Calculated properties

At the HSE06 ΔSCF on r²SCAN geometries level, the (La$_{Hf}$ + V$_{O}$) complex in monoclinic HfO$_{2}$ (charge -1, on the O site with 3 Hf at 2.04 to 2.14 Å, atom: Hf with 6 O at 2.03 to 2.28 Å, 2.2 Å from the defect) (remark: such values missed their lab check, which had only other elements; the frozen core may make Hf's shifts 10 to 20% too large) shows a ΔE$_{B}$(Hf 4f) relative to the perfect crystal of -1.22 eV.

At the HSE06 ΔSCF level, a Hf atom (bonded to 7 O at 1.96 to 2.40 Å; bonded to the added O; 0.1 Å into the amorphous SiO2 from the interface) at interstitial O (charge -2; 1.4 Å into the amorphous SiO2 from the interface) in a stack of amorphous HfO$_{2}$ on an amorphous SiO$_{2}$ substrate (remark: atoms' shifts narrowly missed their lab check; one small model of the interface; includes a wider rearrangement of the stack; the frozen core made Hf's shifts 21% too large in test molecules; includes this model's interface dipole) shows a Hf 4f binding energy shift relative to the average inside the defect-free amorphous HfO$_{2}$ of 0.11 eV.